First-principles data

Mg3Sb2 [P-3m1], neutral Mg vacancy (6-fold site), 45-atom cell, Sb-rich by DFT-LDA (remark: doubtful: it includes the strain energy of another functional's geometry) -> E_f 1.41 eV
Bi3As5 [R3m], neutral antisite Bi on the As sublattice (Bi_As) (next to 3 Bi), 32-atom supercell, Bi-rich conditions by DFT-LDA (remark: doubtful: it includes the strain energy of another functional's geometry) -> E_f 0.30 eV